Calculated properties

With HSE06 on r2SCAN geometries, we obtain for a Ga atom (bonded to 4 O at 1.81 to 1.87 Å) in a-InGaZnO₄ (low density, 5.24 g/cc) (pristine structure from quench run 4) (remark: such values missed their lab check; a learned potential made the glass) a ⁷¹Ga quadrupole coupling constant (C_Q) of -12.6 MHz. Calculations on a Ga atom (bonded to 4 O; 3.98 Å from the defect) at an O vacancy holding one H (charge -1; as H on metal; the missing O was bonded to 2 Ga and 1 Zn; nearest metals Ga at 1.6 Å, Ga at 1.7 Å, Zn at 2.1 Å, Zn at 2.6 Å and Zn at 3.5 Å) in amorphous Ga-Zn oxide (Ga:Zn = 1:2) with r²SCAN (remark: such values missed their lab check; a learned potential made the glass; metals trap two of the electrons, and in HSE06 such forms are almost never as stable as charge +1) yield a ⁷¹Ga quadrupole coupling constant (C_Q) of -20.0 MHz and an asymmetry η_Q of the quadrupole coupling tensor of 0.84. Calculations on a Ga atom (bonded to 5 O; 3.90 Å from the defect) at an O vacancy holding one H (charge +1; as H on metal; the missing O was bonded to 2 Ga and 2 Zn; nearest metals Ga at 1.9 Å, Zn at 2.0 Å, Zn at 2.3 Å, Ga at 2.4 Å and Ga at 3.2 Å) in amorphous oxide of Ga and Zn in the atomic ratio 5:1 with r²SCAN (remark: such values missed their lab check; a learned potential made the glass; the sign means little, as η is near 1) yield a ⁷¹Ga quadrupole coupling constant (C_Q) of 27.3 MHz and an asymmetry η_Q of the quadrupole coupling tensor of 0.97. With r²SCAN, we obtain for a Ga atom (bonded to 4 O; 3.74 Å from the defect) at an O vacancy (charge 0; the missing O was bonded to 2 In and 2 Zn; nearest metals Zn at 1.6 Å, Zn at 1.9 Å, In at 2.1 Å, In at 2.5 Å and Ga at 3.4 Å) in amorphous 2:1:1 indium-gallium-zinc oxide (remark: such values missed their lab check; a learned potential made the glass) a ⁷¹Ga quadrupole coupling constant (C_Q) of 18.4 MHz and an asymmetry η_Q of the quadrupole coupling tensor of 0.15. With HSE06 on r2SCAN geometries, we obtain for a Ga atom (bonded to 5 O; to 4 O without the defect; 3.47 Å from the defect) at an O vacancy (charge +2; the missing O was bonded to 3 Ga; nearest metals Ga at 2.4 Å, Ga at 2.5 Å, Ga at 2.6 Å, Ga at 3.5 Å and Ga at 3.5 Å) in amorphous Ga2O3 (remark: such values missed their lab check; a learned potential made the glass; includes a lasting rearrangement of the glass) a ⁷¹Ga quadrupole coupling constant (C_Q) of -37.1 MHz. Calculations on a Ga atom (bonded to 4 O at 1.80 to 1.93 Å) in amorphous In-Ga-Zn oxide (In:Ga:Zn = 2:3:1) (defect-free, quenched sample 2) with HSE06 on r2SCAN geometries (remark: such values missed their lab check; a learned potential made the glass) yield a ⁷¹Ga quadrupole coupling constant (C_Q) of 24.3 MHz. Calculations on a Ga atom (bonded to 4 O; 3.69 Å from the defect) at an O vacancy (charge 0; the missing O was bonded to 2 Ga and 1 Zn; nearest metals Ga at 1.5 Å, Ga at 1.8 Å, Ga at 3.2 Å, Zn at 3.3 Å and Zn at 3.4 Å) in amorphous In-Ga-Zn oxide (In:Ga:Zn = 1:1:2) with LAK on r2SCAN geometries (remark: such values missed their lab check; a learned potential made the glass; includes a lasting rearrangement of the glass) yield a ⁷¹Ga quadrupole coupling constant (C_Q) of 12.2 MHz. Calculations on a Ga atom (bonded to 5 O; 3.62 Å from the defect) at an O vacancy (charge +2; the missing O was bonded to 2 In and 1 Ga; nearest metals Ga at 2.2 Å, In at 2.5 Å, In at 2.6 Å, Ga at 3.1 Å and In at 3.4 Å) in amorphous 1:4:1 indium-gallium-zinc oxide with r²SCAN (remark: such values missed their lab check; a learned potential made the glass) yield a ⁷¹Ga quadrupole coupling constant (C_Q) of 22.2 MHz and an asymmetry η_Q of the quadrupole coupling tensor of 0.30. With HSE06 on r2SCAN geometries, we obtain for a Ga atom (bonded to 4 O; 3.83 Å from the defect) at interstitial H (charge -1; as H on metal; nearest metals Ga at 1.6 Å, Ga at 2.5 Å, Zn at 2.8 Å, Zn at 2.9 Å and Zn at 3.4 Å) in amorphous 1:3:2 indium-gallium-zinc oxide (remark: such values missed their lab check; a learned potential made the glass; usually not the lowest form at this charge; includes a lasting rearrangement of the glass) a ⁷¹Ga quadrupole coupling constant (C_Q) of -12.6 MHz. Calculations on a Ga atom (bonded to 5 O; 3.11 Å from the defect) at an O vacancy holding one H (charge +1; as H on metal; the missing O was bonded to 3 In and 1 Ga; nearest metals Ga at 1.7 Å, In at 2.2 Å, In at 2.5 Å, Ga at 3.3 Å and In at 3.4 Å) in amorphous In-Ga oxide (In:Ga = 3:1) with r²SCAN (remark: such values missed their lab check; a learned potential made the glass; the sign means little, as η is near 1) yield a ⁷¹Ga quadrupole coupling constant (C_Q) of -12.9 MHz and an asymmetry η_Q of the quadrupole coupling tensor of 0.91. With r2SCAN with semicore states, we obtain for a Ga atom (bonded to 5 O at 1.83 to 2.25 Å) in amorphous 3:1:2 indium-gallium-zinc oxide (pristine structure from quench run 7) (remark: such values missed their lab check; a learned potential made the glass) a ⁷¹Ga quadrupole coupling constant (C_Q) of -25.2 MHz. Calculations on a Ga atom (bonded to 4 O; 3.01 Å from the defect) at interstitial H (charge +1; as a hydroxyl; nearest metals In at 2.6 Å, In at 2.7 Å, In at 2.8 Å, Ga at 3.0 Å and In at 3.2 Å) in amorphous 10:1:1 indium-gallium-zinc oxide with HSE06 on r2SCAN geometries (remark: such values missed their lab check; a learned potential made the glass) yield a ⁷¹Ga quadrupole coupling constant (C_Q) of 16.5 MHz. With r²SCAN, we obtain for a Ga atom (bonded to 4 O; 2.29 Å from the defect) at an O vacancy (charge +2; the missing O was bonded to 1 In and 2 Ga; nearest metals In at 2.1 Å, Ga at 2.2 Å, Ga at 2.3 Å, Ga at 2.7 Å and Ga at 3.2 Å) in amorphous oxide of In and Ga in the atomic ratio 1:1 (remark: such values missed their lab check; a learned potential made the glass; includes a lasting rearrangement of the glass) a ⁷¹Ga quadrupole coupling constant (C_Q) of 13.8 MHz and an asymmetry η_Q of the quadrupole coupling tensor of 0.42. With r2SCAN with semicore states, we obtain for a Ga atom (bonded to 4 O at 1.82 to 1.89 Å) (the lower in coupling of 2 such) in amorphous 2:2:1 indium-gallium-zinc oxide (pristine structure from quench run 7) (remark: such values missed their lab check; a learned potential made the glass) a ⁷¹Ga quadrupole coupling constant (C_Q) of -10.4 MHz. With HSE06 on r2SCAN geometries, we obtain for a Ga atom (bonded to 4 O at 1.80 to 1.94 Å) in amorphous oxide of In and Ga in the atomic ratio 1:5 (pristine structure from quench run 2) (remark: such values missed their lab check; a learned potential made the glass) a ⁷¹Ga quadrupole coupling constant (C_Q) of -23.5 MHz. With LAK on r2SCAN geometries, we obtain for a Ga atom (bonded to 4 O; 3.83 Å from the defect) at interstitial H (charge +1; as a hydroxyl; nearest metals Zn at 2.5 Å, Zn at 2.5 Å, In at 2.5 Å, Ga at 2.8 Å and Ga at 2.8 Å) in amorphous 4:2:3 indium-gallium-zinc oxide (remark: such values missed their lab check; a learned potential made the glass) a ⁷¹Ga quadrupole coupling constant (C_Q) of 19.1 MHz. Calculations on a Ga atom (bonded to 4 O; to 5 O without the defect; 2.54 Å from the defect) at an O vacancy holding one H (charge -1; as H on metal; the missing O was bonded to 2 In, 1 Ga and 1 Zn; nearest metals Zn at 1.9 Å, In at 2.0 Å, In at 2.5 Å, Ga at 2.6 Å and Zn at 3.2 Å) in amorphous 2:1:2 indium-gallium-zinc oxide with r²SCAN (remark: such values missed their lab check; a learned potential made the glass; metals trap two of the electrons, and in HSE06 such forms are almost never as stable as charge +1) yield a ⁷¹Ga quadrupole coupling constant (C_Q) of -22.5 MHz and an asymmetry η_Q of the quadrupole coupling tensor of 0.87.